Calculated properties

Compound, Symmetry, Method, Remark, Barrier to splitting gaseous H2S in r2SCAN [eV]
Ge2Pt3(102) surface, "Pnma, orthorhombic", r2SCAN, "on (102), with the saddle 0.32 eV below the gas", 0.00
Pd2SiSm(101) surface, "Pnma, orthorhombic", "the study of a molecule's splitting in DFT (r²SCAN, on a path from the gas that only a learned potential relaxed)", on (101), 0.00
In4Pd4Sr3(121) surface, "Immm, orthorhombic", "the study of a molecule's splitting in DFT (r²SCAN, on a path from the gas that only a learned potential relaxed)", on (121), 0.00